Simulation summary

At the DFT-PBEsol level, intermetallic SrIn2 (space group P6/mmm) (remark: doubtful: it relaxed to a cell whose proportions differ from the given one's by over 8%) shows a bulk modulus B0 of 34 GPa.
According to SevenNet-0 (machine-learned potential), intermetallic AgAuSn8 (space group C222) (remark: doubtful: it relaxed to a cell whose proportions differ from the given one's by over 8%) has a bulk modulus B0 of 47 GPa.